Computed values

Crystal  Symmetry  Functional  Mean atomic volume [Å³ per atom]
Ag5Ti3Sr  Pmma  r²SCAN  20.2
Y3CaH6  R-3m  r²SCAN  14.3